Calculated properties

Mn3ReAl2 (Amm2)
functional: RPA@r²SCAN
formation energy: -0.24 eV per atom

Ba2Sr3SnS6 (C2)
functional: HSE06
formation energy: -1.95 eV per atom

platinum diselenide (R-3m)
functional: HSE06
remark: doubtful: it includes the strain energy of another functional's geometry
formation energy: -0.49 eV per atom

V4N3 (I4/mmm)
functional: PET-OMAD-S (machine-learned potential)
formation energy: -1.19 eV per atom

Co3Cu4 (Imm2)
functional: r2SCAN
formation energy: 0.12 eV per atom

In8Al (I4/mmm)
functional: PBEsol
formation energy: 0.05 eV per atom

Sc2HfIn3 (P4/mmm)
functional: PBEsol
formation energy: -0.40 eV per atom

PdPtCuAl (Fmmm)
functional: HSE06
formation energy: -0.81 eV per atom

Al2PAs (I-42d)
functional: WC
formation energy: -0.54 eV per atom

Ba6Ga5N (R-3c)
functional: r²SCAN+SOC
remark: doubtful: it includes the strain energy of another functional's geometry
formation energy: -0.58 eV per atom

CoIn2 (I4/mcm)
functional: r2SCAN
remark: doubtful: it includes the strain energy of another functional's geometry
formation energy: 0.06 eV per atom

La3InSn3 (C2/m)
functional: r2SCAN
formation energy: -0.82 eV per atom

Hf2CoGe2 (P4/mbm)
functional: r²SCAN+rVV10
formation energy: -0.58 eV per atom

HfV4W4 (Imm2)
functional: PET-MAD-S 1.6 (machine-learned potential)
formation energy: -0.06 eV per atom

Ge4C (R-3m)
functional: vdW-DF2
remark: doubtful: it includes the strain energy of another functional's geometry
formation energy: 0.56 eV per atom

NbRhPtCu (I-4m2)
functional: LDA
remark: doubtful: it includes the strain energy of another functional's geometry
formation energy: -0.47 eV per atom